| compound | symmetry | case | method | remark | result |
|---|---|---|---|---|---|
| Ge(OH)₃–OGe(OH)₃ + H2O (aqueous Ge–O cleavage, GeO₂ cluster model) | - | microsolvated with 1 extra H2O, in neat H2O, associative (via adduct) | r²SCAN-D4/SMD//B3LYP-D4 | this method missed its lab check | Gibbs free energy barrier at 25 °C (largest rise from the reactants or any preceding minimum) 54.6 kJ/mol; log₁₀(k_TST/s⁻¹) per bond (pure H₂O, 25 °C) 3.2 |
| a-InGaO (In:Ga = 2:1) | - | In atom (bonded to 6 O; 2.80 Å from the defect) at interstitial H (charge -1; as a hydroxyl; nearest metals Ga at 2.4 Å, In at 2.7 Å, In at 2.8 Å, Ga at 2.8 Å and In at 3.0 Å) | r2SCAN | not checked against measurements; a learned potential made the glass; it may ionize in a larger cell; metals trap two of the electrons, and in HSE06 such forms are almost never as stable as charge +1; without the cell's charged background, about 0.2 eV higher per unit of positive charge; with the core hole its sign may differ | initial-state In 1s core-level shift (CLS) from the mean In binding energy in the defect-free film -0.16 eV; initial-state In 1s core-level binding energy shift relative to the same atom in the defect-free structure 0.01 eV |
| amorphous InGaZnO_x (In/Ga/Zn molar ratio 1/4/1) | - | O atom (bonded to 3 Ga; 2.43 Å from the defect) at an O vacancy holding one H (charge -1; as H on metal; the missing O was bonded to 3 Ga; nearest metals Ga at 1.6 Å, Ga at 1.7 Å, Ga at 2.1 Å, Ga at 3.4 Å and Ga at 3.5 Å) | LAK on r²SCAN geometries | such values missed their lab check; a learned potential made the glass; metals trap two of the electrons, and in HSE06 such forms are almost never as stable as charge +1 | ¹⁷O QCC (C_Q) 5.56 MHz |
| HfAl | Cmcm, orthorhombic | Cl at a vacancy of Al near Al on Hf's site | PBEsol + defect scattering theory | not checked against measurements | Tr(Δρ0)/(3c) (c → 0) 54.8 μΩ cm per at.% |
| polar orthorhombic (Pca21) ZrO2 with La on 6.25% of the cation sites and Ta on 6.25% of the cation sites | - | clamped to the polar phase's (001) plane at +2% biaxial strain, in its own lowest orientation, one quasi-random Zr28La2Ta2O64 cell | PBEsol | not checked against measurements | pseudocubic lattice parameter, shortest axis 5.021 angstrom; intermediate-length cell edge in the pseudocubic setting 5.188 angstrom; longest pseudocubic lattice parameter 5.382 angstrom |
| hydroxyl-terminated beta-Ga₂O₃ (010) surface carrying 5.8 OH/nm² at terminal sites and 5.8 OH/nm² at bridging sites | - | O atom (in CH3O; bonded to C, and to Ga of the surface; accepting an H bond from O) of the adsorbed product of the step OH* + MeOH → OMe* + H2O, adsorbed at an areal density of 0.73/nm² | r²SCAN+rVV10 | the product may have lower forms | d_O-C 1.42 angstrom; bond length between adsorbate O and surface Ga 1.86 angstrom; H···A hydrogen-bond length (accepted from O) 1.63 angstrom; height z (z = 0 at the top heavy atom of the adsorbate-free surface) -0.4 angstrom |
| polar o-phase (Pca21) Hf₀.₅Zr₀.₅O₂ (111) layer between two grounded Rh (111) contacts | - | 6 cation planes thick, ordered alloy, fcc Rh strained to fit the film, abrupt single-domain model, polarization counted from cubic fluorite, with 1/2 F added for each outermost cation at its top interface, polarized away from the top interface | RPBE on r²SCAN+rVV10 geometries | not checked against measurements | change in electron barrier height at the top interface relative to the stoichiometric interface 0.04 eV |
| gallium impurity at the (112̄1)[11̄00] symmetric tilt boundary in hexagonal close-packed ruthenium | - | replacing Ru at the most open boundary site, coverage of one solute atom per 0.84 nm² | r2SCAN | this method missed its lab check | segregation energy from substitutional solution in bulk ruthenium (negative when the solute is bound) -0.58 eV |
| H elimination from adsorbed Ir(CH₂CHCH₂) to adsorbed Ir(CH₂CHCH) on Si-terminated IrSi(011) (lattice axes b < a < c) carrying 2.5 Cl/nm² | - | simulation cell of 1.57 nm² in the surface plane | harmonic transition-state theory on r²SCAN+rVV10//rev-vdW-DF2 | the same calculation in rev-vdW-DF2 missed its lab check on clean surfaces' barriers; the barrier may be too low, as DFT didn't follow the whole path | lg(k_fwd/s⁻¹) at 200 °C -6.8; lg(k_fwd/s⁻¹) at 300 °C -3.2; lg(k_fwd/s⁻¹) at 400 °C -0.7; log10 of the reverse rate coefficient in s⁻¹ per surface site at 300 °C, for unit coverages of the reacting species 0.0 |
| baddeleyite (ZrO₂) | - | Zr-site Pt, charge +1, spin 1/2, about C1 symmetry, nucleus: Pt with 6 O at 1.93 to 2.10 Å, part of the defect, 1.93 Å from the atom with the most spin | HSE06 | transition-metal guests' couplings missed their lab check; much of the isotropic part may be the PAW potential's error; the orbital term is left out, and may be large | principal component of A(¹⁹⁵Pt) with the smallest absolute value -413 MHz; ¹⁹⁵Pt hyperfine A-tensor eigenvalue of intermediate magnitude -424 MHz; largest-magnitude principal ¹⁹⁵Pt HFCC -797 MHz; core-polarisation contribution to the ¹⁹⁵Pt Fermi-contact hyperfine constant -581 MHz |
| the reaction Si3H8* → SiH3SiHSiH3* + H* on Si-terminated tetragonal WSi2(112) precovered with 18.5 W per nm² | - | 1.24 nm² cell | RPBE//rev-vdW-DF2 | the layer is metastable; only an estimate, as no saddle converged; a reactant or product has no intact minimum; the top lies below the separated reactants or products | transition-state energy relative to the gas-phase reactant -5.59 eV; difference in gas-referenced transition-state energy between the covered and clean surfaces (covered − clean) -6.29 eV |
| interfacial Mo at coincident Ru(0001)/TiN(001) | - | 1.01 nm² of interface per solute atom, surface cell ratio 16:11, relative rotation 4.3°, residual TiN strain 3.1% / -0.2% | PBEsol | the same calculation in r2SCAN missed its lab check; an idealized interface, with no sites tried inside the TiN | change in Griffith work of interfacial separation per solute atom (Rice-Wang, negative if embrittling), solute on the TiN fracture surface 4.72 eV |